Relaxed structures from a DFT study of Ru(CH2CHCHCH2)(PhEt) adsorbed on Ru(0001) precovered with 7.5 O per nm²

They can include metastable forms and reference structures, such as a clean host or a free molecule. Learned potentials proposed many of the starting structures, and made any amorphous part.

A slab (C12H16O12Ru101), relaxed in rev-vdW-DF2 with the first 50 atoms held:
141
Lattice="13.5531 0 0 -6.7765 11.7373 0 0 0 27.5" pbc="T T F"
Ru 0 1.565 6
Ru 2.711 1.565 6
Ru 5.421 1.565 6
Ru 8.132 1.565 6
Ru 10.842 1.565 6
Ru -1.355 3.912 6
Ru 1.355 3.912 6
Ru 4.066 3.912 6
Ru 6.777 3.912 6
Ru 9.487 3.912 6
Ru -2.711 6.26 6
Ru 0 6.26 6
Ru 2.711 6.26 6
Ru 5.421 6.26 6
Ru 8.132 6.26 6
Ru -4.066 8.607 6
Ru -1.355 8.607 6
Ru 1.355 8.607 6
Ru 4.066 8.607 6
Ru 6.776 8.607 6
Ru -5.421 10.955 6
Ru -2.711 10.955 6
Ru 0 10.955 6
Ru 2.711 10.955 6
Ru 5.421 10.955 6
Ru 1.355 0.782 8.138
Ru 4.066 0.782 8.138
Ru 6.777 0.782 8.138
Ru 9.487 0.782 8.138
Ru 12.198 0.782 8.138
Ru 0 3.13 8.138
Ru 2.711 3.13 8.138
Ru 5.421 3.13 8.138
Ru 8.132 3.13 8.138
Ru 10.843 3.13 8.138
Ru -1.355 5.477 8.138
Ru 1.355 5.477 8.138
Ru 4.066 5.477 8.138
Ru 6.777 5.477 8.138
Ru 9.487 5.477 8.138
Ru -2.711 7.825 8.138
Ru 0 7.825 8.138
Ru 2.711 7.825 8.138
Ru 5.421 7.825 8.138
Ru 8.132 7.825 8.138
Ru -4.066 10.172 8.138
Ru -1.355 10.172 8.138
Ru 1.355 10.172 8.138
Ru 4.066 10.172 8.138
Ru 6.777 10.172 8.138
Ru -1.36 8.606 10.248
Ru 1.355 8.61 10.247
Ru -5.427 10.951 10.238
Ru -0.001 1.565 10.293
Ru 2.715 1.573 10.268
Ru 5.438 1.568 10.306
Ru 8.133 1.571 10.264
Ru 10.852 1.565 10.284
Ru -1.345 3.906 10.262
Ru 1.348 3.899 10.25
Ru 4.071 3.92 10.277
Ru 6.785 3.906 10.265
Ru 9.482 3.908 10.27
Ru -2.708 6.261 10.257
Ru 2.722 6.252 10.278
Ru 5.421 6.252 10.277
Ru 8.131 6.254 10.31
Ru -4.06 8.606 10.278
Ru 4.071 8.593 10.285
Ru 6.767 8.614 10.27
Ru -2.712 10.946 10.276
Ru -0.002 10.96 10.255
Ru 2.706 10.957 10.271
Ru 5.435 10.954 10.263
Ru -0.003 6.254 10.362
Ru 4.065 0.785 12.335
Ru 8.138 7.838 12.334
Ru 4.083 10.188 12.347
Ru 9.544 0.748 12.362
Ru 12.172 0.744 12.372
Ru 1.366 0.771 12.378
Ru 6.755 0.776 12.419
Ru 0.003 3.09 12.422
Ru 2.724 3.098 12.405
Ru 5.416 3.091 12.44
Ru 10.883 3.092 12.433
Ru 6.813 5.509 12.446
Ru 9.469 5.512 12.439
Ru -2.729 7.842 12.396
Ru 2.697 7.854 12.411
Ru 5.453 7.924 12.427
Ru -4.099 10.163 12.357
Ru -1.385 10.19 12.405
Ru 1.396 10.168 12.423
Ru 6.756 10.166 12.354
Ru 8.134 3.134 12.473
Ru -1.332 5.483 12.465
Ru 1.339 5.49 12.455
Ru 4.08 5.516 12.521
Ru -0.007 7.803 12.457
O 8.208 1.475 13.63
O -0.034 10.98 13.65
O -1.322 3.846 13.689
O 1.358 3.844 13.658
O 4.066 3.805 13.685
O 6.757 3.917 13.681
O 9.52 3.911 13.654
O -2.749 6.313 13.671
O 2.679 6.325 13.691
O 5.515 6.423 13.683
O -1.425 8.637 13.66
O 1.377 8.627 13.677
C 2.698 0.068 14.293
H 3.658 0.656 14.368
H 8.494 7.69 14.406
C 1.5 0.793 14.621
C -3.98 10.383 14.564
Ru 5.458 10.679 14.55
H -2.988 9.949 14.724
H 1.599 1.868 14.799
H 9.905 0.332 15.048
H 2.777 9.99 14.982
H 3.685 8.406 15.13
C -5.082 9.696 15.153
C 3.698 9.486 15.282
C 0.483 0.118 15.407
C 10.915 0.485 15.438
H 11.241 1.528 15.419
C 8.585 8.225 15.405
H -3.93 7.975 15.685
C 7.376 10.452 15.671
H 6.543 7.717 15.958
H 0.001 0.769 16.136
C 7.568 7.577 16.331
H 7.753 6.496 16.384
C 4.43 9.989 16.388
C 4.622 11.386 16.484
H 6.931 10.029 16.573
H 4.938 9.32 17.088
H 12.056 0.034 17.266
H 7.637 7.982 17.354

A slab (C12H16O12Ru101), relaxed in rev-vdW-DF2 with the first 50 atoms held:
141
Lattice="13.5531 0 0 -6.7765 11.7373 0 0 0 27.5" pbc="T T F"
Ru 0 1.565 6
Ru 2.711 1.565 6
Ru 5.421 1.565 6
Ru 8.132 1.565 6
Ru 10.842 1.565 6
Ru -1.355 3.912 6
Ru 1.355 3.912 6
Ru 4.066 3.912 6
Ru 6.777 3.912 6
Ru 9.487 3.912 6
Ru -2.711 6.26 6
Ru 0 6.26 6
Ru 2.711 6.26 6
Ru 5.421 6.26 6
Ru 8.132 6.26 6
Ru -4.066 8.607 6
Ru -1.355 8.607 6
Ru 1.355 8.607 6
Ru 4.066 8.607 6
Ru 6.776 8.607 6
Ru -5.421 10.955 6
Ru -2.711 10.955 6
Ru 0 10.955 6
Ru 2.711 10.955 6
Ru 5.421 10.955 6
Ru 1.355 0.782 8.138
Ru 4.066 0.782 8.138
Ru 6.777 0.782 8.138
Ru 9.487 0.782 8.138
Ru 12.198 0.782 8.138
Ru 0 3.13 8.138
Ru 2.711 3.13 8.138
Ru 5.421 3.13 8.138
Ru 8.132 3.13 8.138
Ru 10.843 3.13 8.138
Ru -1.355 5.477 8.138
Ru 1.355 5.477 8.138
Ru 4.066 5.477 8.138
Ru 6.777 5.477 8.138
Ru 9.487 5.477 8.138
Ru -2.711 7.825 8.138
Ru 0 7.825 8.138
Ru 2.711 7.825 8.138
Ru 5.421 7.825 8.138
Ru 8.132 7.825 8.138
Ru -4.066 10.172 8.138
Ru -1.355 10.172 8.138
Ru 1.355 10.172 8.138
Ru 4.066 10.172 8.138
Ru 6.777 10.172 8.138
Ru -2.708 10.945 10.236
Ru -5.416 10.952 10.247
Ru 10.848 1.542 10.292
Ru 0.004 1.575 10.253
Ru 2.714 1.552 10.311
Ru 5.436 1.584 10.268
Ru 8.143 1.573 10.251
Ru -1.345 3.924 10.276
Ru 1.345 3.907 10.284
Ru 4.076 3.909 10.265
Ru 6.778 3.908 10.272
Ru 9.487 3.912 10.287
Ru -2.718 6.259 10.252
Ru -0.01 6.263 10.254
Ru 2.714 6.272 10.272
Ru 5.415 6.254 10.296
Ru 8.132 6.256 10.258
Ru -4.06 8.609 10.284
Ru -1.353 8.599 10.272
Ru 1.358 8.601 10.266
Ru 4.069 8.605 10.291
Ru 6.785 8.605 10.292
Ru 2.72 10.949 10.266
Ru 0.011 10.959 10.317
Ru 5.423 10.95 10.27
Ru -1.34 5.521 12.349
Ru 1.402 0.816 12.438
Ru 4.088 0.792 12.401
Ru 6.808 0.77 12.449
Ru 9.503 0.813 12.427
Ru 12.172 0.79 12.422
Ru 2.68 3.098 12.377
Ru 8.204 3.132 12.425
Ru 10.841 3.108 12.356
Ru 0.008 3.187 12.408
Ru 1.259 5.43 12.388
Ru 9.501 5.45 12.383
Ru 4.038 5.468 12.434
Ru 6.771 5.54 12.371
Ru -0.04 7.834 12.365
Ru 5.485 7.77 12.391
Ru 8.143 7.802 12.393
Ru 6.81 10.149 12.439
Ru -4.077 10.173 12.372
Ru -1.331 10.151 12.353
Ru 1.3 10.184 12.433
Ru 5.399 3.139 12.485
Ru -2.658 7.792 12.456
Ru 2.708 7.805 12.485
Ru 4.101 10.167 12.49
O 0.013 1.634 13.629
O 6.846 4.035 13.623
O 2.591 6.167 13.641
O -2.653 10.919 13.603
O 5.422 1.522 13.674
O 8.201 1.598 13.709
O 3.956 3.893 13.67
O 4.204 8.514 13.672
O 1.23 8.607 13.664
O -5.376 10.928 13.676
O 2.677 10.985 13.66
O 5.465 10.967 13.686
Ru -1.664 4.25 14.517
C 8.371 6.543 14.472
C 8.71 7.923 14.518
C 9.394 5.516 14.599
C -3.419 8.264 14.576
H 7.346 6.249 14.724
H -3.188 9.306 14.804
C -2.417 7.306 14.874
H 7.999 8.641 14.937
H 8.994 4.57 14.978
H -0.827 9.787 14.962
H -0.264 7.282 15.069
H 11.851 1.654 15.229
H 10.051 2.045 15.242
C -2.851 5.921 15.159
C 11.069 2.386 15.446
H 0.268 2.675 15.494
C -1.136 7.709 15.591
C 0.022 3.715 15.726
H 0.878 4.396 15.711
C -0.904 9.186 15.88
H -2.805 5.777 16.252
H 0.046 9.309 16.419
C 11.25 3.361 16.456
H -1.708 9.616 16.495
C -1.058 4.028 16.604
H -1.171 7.17 16.558
H 10.381 3.758 16.988
H -1.013 4.906 17.253

A slab (C12H16O12Ru101), relaxed in rev-vdW-DF2 with the first 50 atoms held:
141
Lattice="13.5531 0 0 -6.7765 11.7373 0 0 0 27.5" pbc="T T F"
Ru 0 1.565 6
Ru 2.711 1.565 6
Ru 5.421 1.565 6
Ru 8.132 1.565 6
Ru 10.842 1.565 6
Ru -1.355 3.912 6
Ru 1.355 3.912 6
Ru 4.066 3.912 6
Ru 6.777 3.912 6
Ru 9.487 3.912 6
Ru -2.711 6.26 6
Ru 0 6.26 6
Ru 2.711 6.26 6
Ru 5.421 6.26 6
Ru 8.132 6.26 6
Ru -4.066 8.607 6
Ru -1.355 8.607 6
Ru 1.355 8.607 6
Ru 4.066 8.607 6
Ru 6.776 8.607 6
Ru -5.421 10.955 6
Ru -2.711 10.955 6
Ru 0 10.955 6
Ru 2.711 10.955 6
Ru 5.421 10.955 6
Ru 1.355 0.782 8.138
Ru 4.066 0.782 8.138
Ru 6.777 0.782 8.138
Ru 9.487 0.782 8.138
Ru 12.198 0.782 8.138
Ru 0 3.13 8.138
Ru 2.711 3.13 8.138
Ru 5.421 3.13 8.138
Ru 8.132 3.13 8.138
Ru 10.843 3.13 8.138
Ru -1.355 5.477 8.138
Ru 1.355 5.477 8.138
Ru 4.066 5.477 8.138
Ru 6.777 5.477 8.138
Ru 9.487 5.477 8.138
Ru -2.711 7.825 8.138
Ru 0 7.825 8.138
Ru 2.711 7.825 8.138
Ru 5.421 7.825 8.138
Ru 8.132 7.825 8.138
Ru -4.066 10.172 8.138
Ru -1.355 10.172 8.138
Ru 1.355 10.172 8.138
Ru 4.066 10.172 8.138
Ru 6.777 10.172 8.138
Ru -1.359 8.599 10.246
Ru 1.357 8.612 10.245
Ru -5.423 10.954 10.241
Ru 0 1.566 10.298
Ru 2.713 1.57 10.276
Ru 5.439 1.559 10.267
Ru 8.128 1.562 10.264
Ru 10.853 1.564 10.296
Ru -1.348 3.907 10.265
Ru 1.35 3.901 10.251
Ru 4.07 3.928 10.275
Ru 6.784 3.91 10.309
Ru 9.484 3.916 10.259
Ru -2.709 6.259 10.256
Ru 2.728 6.252 10.275
Ru 5.42 6.257 10.259
Ru 8.138 6.253 10.29
Ru -4.053 8.614 10.279
Ru 4.077 8.589 10.285
Ru 6.763 8.614 10.281
Ru -2.716 10.95 10.277
Ru 0.009 10.964 10.267
Ru 2.703 10.959 10.258
Ru 5.438 10.956 10.259
Ru -0.002 6.252 10.363
Ru 8.152 7.844 12.324
Ru 4.074 10.179 12.323
Ru 6.754 10.167 12.35
Ru 12.174 0.728 12.38
Ru 1.377 0.754 12.413
Ru 4.055 0.781 12.353
Ru 9.546 0.754 12.365
Ru 0.005 3.095 12.429
Ru 2.693 3.114 12.411
Ru 5.438 3.124 12.42
Ru 10.879 3.089 12.447
Ru 8.126 3.17 12.439
Ru 6.826 5.487 12.382
Ru 9.429 5.495 12.442
Ru -2.725 7.842 12.396
Ru 2.7 7.847 12.397
Ru -4.095 10.174 12.361
Ru -1.385 10.154 12.406
Ru 1.405 10.162 12.418
Ru 6.782 0.781 12.462
Ru -1.333 5.479 12.465
Ru 1.341 5.482 12.458
Ru 4.107 5.515 12.493
Ru -0.008 7.799 12.457
Ru 5.456 7.948 12.462
O 8.245 1.548 13.63
O 0.008 10.93 13.631
O 5.37 1.555 13.662
O -1.329 3.853 13.691
O 1.35 3.852 13.684
O 4.097 3.876 13.655
O 9.468 3.915 13.674
O -2.77 6.301 13.652
O 2.704 6.323 13.672
O 5.586 6.359 13.659
O -1.423 8.615 13.677
O 1.388 8.62 13.673
C 2.542 0.097 14.423
H 8.492 7.638 14.371
Ru 5.387 10.443 14.541
H 3.433 0.725 14.565
C -4.065 10.402 14.581
C 1.276 0.719 14.672
H -3.051 10.022 14.749
H 1.283 1.797 14.863
H 2.892 9.301 14.999
H 2.844 11.416 15.009
H 4.045 7.897 15.249
C -5.123 9.633 15.156
H 10.714 1.111 15.35
C 10.582 0.028 15.394
C 8.626 8.166 15.37
C 3.865 8.968 15.357
C -6.491 11.698 15.432
H -3.864 7.957 15.581
C 7.304 10.31 15.701
H 6.649 7.531 16.023
H -0.221 0.57 16.181
C 7.699 7.454 16.343
H 7.954 6.386 16.38
C 4.481 9.649 16.428
C 4.433 11.063 16.458
H 6.897 9.848 16.6
H 5.088 9.116 17.163
H 5.005 11.59 17.225
H 7.796 7.859 17.362

A slab (C12H16O12Ru101), relaxed in rev-vdW-DF2 with the first 50 atoms held:
141
Lattice="13.5531 0 0 -6.7765 11.7373 0 0 0 27.5" pbc="T T F"
Ru 0 1.565 6
Ru 2.711 1.565 6
Ru 5.421 1.565 6
Ru 8.132 1.565 6
Ru 10.842 1.565 6
Ru -1.355 3.912 6
Ru 1.355 3.912 6
Ru 4.066 3.912 6
Ru 6.777 3.912 6
Ru 9.487 3.912 6
Ru -2.711 6.26 6
Ru 0 6.26 6
Ru 2.711 6.26 6
Ru 5.421 6.26 6
Ru 8.132 6.26 6
Ru -4.066 8.607 6
Ru -1.355 8.607 6
Ru 1.355 8.607 6
Ru 4.066 8.607 6
Ru 6.776 8.607 6
Ru -5.421 10.955 6
Ru -2.711 10.955 6
Ru 0 10.955 6
Ru 2.711 10.955 6
Ru 5.421 10.955 6
Ru 1.355 0.782 8.138
Ru 4.066 0.782 8.138
Ru 6.777 0.782 8.138
Ru 9.487 0.782 8.138
Ru 12.198 0.782 8.138
Ru 0 3.13 8.138
Ru 2.711 3.13 8.138
Ru 5.421 3.13 8.138
Ru 8.132 3.13 8.138
Ru 10.843 3.13 8.138
Ru -1.355 5.477 8.138
Ru 1.355 5.477 8.138
Ru 4.066 5.477 8.138
Ru 6.777 5.477 8.138
Ru 9.487 5.477 8.138
Ru -2.711 7.825 8.138
Ru 0 7.825 8.138
Ru 2.711 7.825 8.138
Ru 5.421 7.825 8.138
Ru 8.132 7.825 8.138
Ru -4.066 10.172 8.138
Ru -1.355 10.172 8.138
Ru 1.355 10.172 8.138
Ru 4.066 10.172 8.138
Ru 6.777 10.172 8.138
Ru 1.348 3.899 10.245
Ru -1.355 8.607 10.248
Ru 1.354 8.611 10.248
Ru -5.424 10.95 10.239
Ru 0 1.564 10.301
Ru 2.714 1.562 10.254
Ru 5.434 1.57 10.276
Ru 8.13 1.568 10.266
Ru 10.852 1.552 10.27
Ru -1.339 3.902 10.251
Ru 4.079 3.921 10.315
Ru 6.783 3.922 10.262
Ru 9.483 3.914 10.323
Ru -2.702 6.254 10.257
Ru 2.713 6.255 10.256
Ru 5.431 6.256 10.26
Ru 8.123 6.261 10.265
Ru -4.058 8.607 10.288
Ru 4.067 8.59 10.284
Ru 6.771 8.612 10.276
Ru -2.713 10.954 10.291
Ru 0.003 10.963 10.272
Ru 2.7 10.963 10.264
Ru 5.438 10.953 10.258
Ru -0.002 6.244 10.358
Ru 4.055 0.818 12.341
Ru 4.074 10.173 12.324
Ru 1.362 0.748 12.395
Ru 12.181 0.713 12.373
Ru 9.539 0.791 12.356
Ru 0.004 3.086 12.423
Ru 2.716 3.119 12.351
Ru 10.842 3.089 12.37
Ru -1.345 5.459 12.438
Ru 1.344 5.455 12.438
Ru 4.089 5.49 12.421
Ru 9.479 5.482 12.424
Ru -2.697 7.859 12.402
Ru 2.688 7.852 12.387
Ru 8.136 7.882 12.37
Ru 6.779 10.141 12.357
Ru -4.109 10.158 12.385
Ru -1.381 10.164 12.429
Ru 1.402 10.169 12.435
Ru 6.787 0.763 12.492
Ru 8.186 3.145 12.456
Ru 5.376 3.15 12.458
Ru 6.784 5.474 12.48
Ru -0.013 7.791 12.466
Ru 5.406 7.964 12.464
O -2.712 6.268 13.647
O 2.713 6.267 13.636
O 5.405 6.375 13.645
O 8.16 6.369 13.646
O 5.319 1.569 13.679
O 8.292 1.551 13.673
O -1.411 3.811 13.662
O 1.418 3.821 13.67
O 6.778 3.887 13.693
O -1.412 8.62 13.699
O 1.39 8.608 13.678
O 0.008 10.924 13.671
C 2.529 0.128 14.404
H 3.409 0.773 14.527
Ru 5.432 10.367 14.54
C 1.255 0.735 14.641
C -4.045 10.445 14.624
H 1.25 1.815 14.821
H -3.014 10.102 14.769
H 2.954 9.164 14.995
H 2.861 11.273 15.012
H -4.088 7.813 15.151
H 4.132 7.774 15.241
H 10.702 0.986 15.36
C 3.929 8.84 15.355
C -5.03 9.715 15.357
C 3.814 11.637 15.401
C -6.515 11.718 15.403
H 6.968 7.384 15.739
C 7.35 10.372 15.797
C -4.65 8.373 15.915
H -0.299 0.615 16.091
C 4.543 9.53 16.418
C 7.774 7.512 16.476
C 4.465 10.944 16.456
H 8.157 6.513 16.722
H -3.902 8.574 16.709
H 6.92 9.965 16.71
H 5.174 9.003 17.136
H 5.033 11.479 17.22
H 7.347 7.936 17.398

A slab (C12H16O12Ru101, net moment 0.5 μB), relaxed in rev-vdW-DF2 with the first 50 atoms held:
141
Lattice="13.5531 0 0 -6.7765 11.7373 0 0 0 27.5" pbc="T T F"
Ru 0 1.565 6
Ru 2.711 1.565 6
Ru 5.421 1.565 6
Ru 8.132 1.565 6
Ru 10.842 1.565 6
Ru -1.355 3.912 6
Ru 1.355 3.912 6
Ru 4.066 3.912 6
Ru 6.777 3.912 6
Ru 9.487 3.912 6
Ru -2.711 6.26 6
Ru 0 6.26 6
Ru 2.711 6.26 6
Ru 5.421 6.26 6
Ru 8.132 6.26 6
Ru -4.066 8.607 6
Ru -1.355 8.607 6
Ru 1.355 8.607 6
Ru 4.066 8.607 6
Ru 6.776 8.607 6
Ru -5.421 10.955 6
Ru -2.711 10.955 6
Ru 0 10.955 6
Ru 2.711 10.955 6
Ru 5.421 10.955 6
Ru 1.355 0.782 8.138
Ru 4.066 0.782 8.138
Ru 6.777 0.782 8.138
Ru 9.487 0.782 8.138
Ru 12.198 0.782 8.138
Ru 0 3.13 8.138
Ru 2.711 3.13 8.138
Ru 5.421 3.13 8.138
Ru 8.132 3.13 8.138
Ru 10.843 3.13 8.138
Ru -1.355 5.477 8.138
Ru 1.355 5.477 8.138
Ru 4.066 5.477 8.138
Ru 6.777 5.477 8.138
Ru 9.487 5.477 8.138
Ru -2.711 7.825 8.138
Ru 0 7.825 8.138
Ru 2.711 7.825 8.138
Ru 5.421 7.825 8.138
Ru 8.132 7.825 8.138
Ru -4.066 10.172 8.138
Ru -1.355 10.172 8.138
Ru 1.355 10.172 8.138
Ru 4.066 10.172 8.138
Ru 6.777 10.172 8.138
Ru 9.48 3.905 10.249
Ru 5.416 1.549 10.279
Ru 0.02 1.561 10.296
Ru 2.706 1.574 10.256
Ru 8.149 1.579 10.275
Ru 10.833 1.567 10.285
Ru -1.355 3.903 10.289
Ru 1.372 3.92 10.251
Ru 4.052 3.893 10.297
Ru 6.79 3.908 10.274
Ru 8.125 6.246 10.286
Ru -2.709 6.276 10.296
Ru 0.016 6.261 10.257
Ru 2.695 6.25 10.299
Ru 5.434 6.268 10.256
Ru -4.058 8.601 10.252
Ru -1.343 8.596 10.254
Ru 1.346 8.598 10.302
Ru 4.08 8.615 10.262
Ru 6.766 8.599 10.299
Ru -2.719 10.948 10.314
Ru 5.409 10.947 10.282
Ru -5.421 10.96 10.258
Ru -0.008 10.955 10.286
Ru 2.72 10.955 10.265
Ru 12.191 0.838 12.332
Ru 4.151 0.741 12.402
Ru 6.692 0.734 12.402
Ru 1.324 0.751 12.426
Ru 9.507 0.773 12.432
Ru -0.073 3.068 12.4
Ru 5.393 3.113 12.362
Ru 10.94 3.115 12.403
Ru 2.753 3.157 12.443
Ru 4.015 5.441 12.374
Ru -1.378 5.481 12.367
Ru 6.771 5.513 12.437
Ru 9.526 5.486 12.37
Ru -2.756 7.805 12.416
Ru 0.061 7.836 12.446
Ru 2.664 7.794 12.387
Ru 5.46 7.844 12.45
Ru 8.113 7.764 12.38
Ru 1.315 10.144 12.373
Ru -4.102 10.155 12.434
Ru 4.112 10.178 12.447
Ru 6.718 10.171 12.379
Ru -1.345 10.262 12.394
Ru 8.143 3.133 12.477
Ru 1.396 5.497 12.471
O 2.808 1.525 13.609
O 8.066 1.484 13.624
O 1.274 3.844 13.625
O 6.689 3.912 13.64
O 5.337 6.235 13.641
O 4.022 8.568 13.639
O -1.346 8.701 13.599
O 2.676 10.908 13.621
O 9.655 3.97 13.651
O -0.064 6.227 13.655
O -4.135 8.536 13.659
O -5.539 10.921 13.673
H -2.344 5.846 15.179
H 6.316 5.516 15.934
H 8.677 4.689 15.985
C 7.136 6.226 16.04
C 8.475 5.76 16.062
C 6.867 7.615 16.135
H -1.386 7.942 16.117
H 5.837 7.976 16.122
C -2.58 6.119 16.226
C 9.567 6.665 16.227
C -4.268 8.056 16.333
C 7.943 8.519 16.324
H 7.743 9.585 16.44
H -3.456 8.768 16.468
H -0.525 6.535 16.746
H -2.576 5.166 16.78
C -1.494 7.051 16.752
H -1.708 7.376 17.783
Ru 8.096 6.964 17.918
H 7.543 4.525 19.313
H 9.945 5.253 19.293
H 5.751 6.252 19.406
C 7.816 5.562 19.522
C 9.176 5.992 19.524
H 6.384 8.677 19.482
C 6.787 6.553 19.576
C 7.163 7.927 19.631
H 9.509 6.787 20.199
H 7.986 8.256 20.273

A slab (C12H16O12Ru101), relaxed in rev-vdW-DF2 with the first 50 atoms held:
141
Lattice="13.5531 0 0 -6.7765 11.7373 0 0 0 27.5" pbc="T T F"
Ru 0 1.565 6
Ru 2.711 1.565 6
Ru 5.421 1.565 6
Ru 8.132 1.565 6
Ru 10.842 1.565 6
Ru -1.355 3.912 6
Ru 1.355 3.912 6
Ru 4.066 3.912 6
Ru 6.777 3.912 6
Ru 9.487 3.912 6
Ru -2.711 6.26 6
Ru 0 6.26 6
Ru 2.711 6.26 6
Ru 5.421 6.26 6
Ru 8.132 6.26 6
Ru -4.066 8.607 6
Ru -1.355 8.607 6
Ru 1.355 8.607 6
Ru 4.066 8.607 6
Ru 6.776 8.607 6
Ru -5.421 10.955 6
Ru -2.711 10.955 6
Ru 0 10.955 6
Ru 2.711 10.955 6
Ru 5.421 10.955 6
Ru 1.355 0.782 8.138
Ru 4.066 0.782 8.138
Ru 6.777 0.782 8.138
Ru 9.487 0.782 8.138
Ru 12.198 0.782 8.138
Ru 0 3.13 8.138
Ru 2.711 3.13 8.138
Ru 5.421 3.13 8.138
Ru 8.132 3.13 8.138
Ru 10.843 3.13 8.138
Ru -1.355 5.477 8.138
Ru 1.355 5.477 8.138
Ru 4.066 5.477 8.138
Ru 6.777 5.477 8.138
Ru 9.487 5.477 8.138
Ru -2.711 7.825 8.138
Ru 0 7.825 8.138
Ru 2.711 7.825 8.138
Ru 5.421 7.825 8.138
Ru 8.132 7.825 8.138
Ru -4.066 10.172 8.138
Ru -1.355 10.172 8.138
Ru 1.355 10.172 8.138
Ru 4.066 10.172 8.138
Ru 6.777 10.172 8.138
Ru 9.483 3.91 10.249
Ru 5.427 6.257 10.247
Ru -5.421 10.949 10.239
Ru -2.702 10.934 10.232
Ru 5.433 10.951 10.249
Ru 0.008 1.573 10.279
Ru 2.703 1.577 10.283
Ru 5.436 1.558 10.259
Ru 8.128 1.57 10.252
Ru -1.342 3.916 10.302
Ru 1.355 3.902 10.26
Ru 4.061 3.913 10.263
Ru 6.795 3.917 10.263
Ru 8.13 6.247 10.292
Ru -2.708 6.257 10.272
Ru -0.005 6.261 10.288
Ru 2.716 6.252 10.29
Ru -4.054 8.597 10.284
Ru -1.347 8.599 10.266
Ru 1.354 8.599 10.261
Ru 4.073 8.61 10.288
Ru 6.772 8.612 10.294
Ru 0.012 10.961 10.307
Ru 2.714 10.963 10.252
Ru 10.84 1.564 10.359
Ru 4.063 0.76 12.296
Ru 5.391 3.113 12.328
Ru -4.042 10.17 12.325
Ru 1.404 0.776 12.434
Ru 6.698 0.77 12.44
Ru 9.472 0.79 12.422
Ru 2.819 3.08 12.433
Ru 8.127 3.156 12.407
Ru 1.4 5.477 12.425
Ru 4.073 5.487 12.366
Ru 6.772 5.452 12.38
Ru 9.46 5.497 12.418
Ru 2.72 7.827 12.359
Ru 5.403 7.838 12.39
Ru 8.146 7.829 12.36
Ru -2.756 7.865 12.418
Ru 6.769 10.142 12.414
Ru -1.378 10.237 12.369
Ru 1.37 10.162 12.426
Ru 4.108 10.184 12.4
Ru 12.18 0.791 12.484
Ru 0.017 3.098 12.51
Ru 10.843 3.107 12.465
Ru -1.354 5.487 12.54
Ru 0.038 7.831 12.506
O -5.311 10.871 13.644
O 0.048 1.514 13.702
O 8.041 1.568 13.652
O -1.381 3.858 13.718
O 1.526 3.893 13.668
O 9.427 3.941 13.685
O 0.088 6.25 13.717
O -2.828 6.352 13.699
O 1.448 8.613 13.699
O -1.426 8.763 13.657
O 5.43 10.897 13.704
O 2.727 10.961 13.653
H 8.622 8.292 14.154
Ru 4.853 1.854 14.42
C 5.441 4.973 14.547
C 4.276 7.132 14.542
C 6.716 5.624 14.566
C 4.207 5.694 14.556
C 6.764 7.066 14.578
C 5.534 7.814 14.584
H 3.384 7.695 14.831
H 5.421 3.913 14.863
H 7.582 5.07 14.94
H 3.303 5.206 14.932
H 5.544 8.852 14.92
C 8.057 7.715 14.984
H 8.782 6.935 15.259
H 2.852 0.342 15.403
H 2.169 2.044 15.434
H -1.955 11.065 15.393
H -0.172 11.51 15.405
C 5.574 0.106 15.545
C 3.047 1.406 15.56
H 7.37 9.657 15.748
C 7.937 8.778 16.081
C 5.352 1.204 16.419
C 4.079 1.859 16.43
H -4.612 9.12 16.369
H 6.194 1.682 16.926
H 3.983 2.809 16.963
H 7.447 8.349 16.968
